Computed values

DFT-r2SCAN run on Hf3Ta3Sn2 [R32] (remark: doubtful) finished: mixing energy relative to Hf3Sn and Ta3Sn in the Pm-3n structure = 50.85 meV atom⁻¹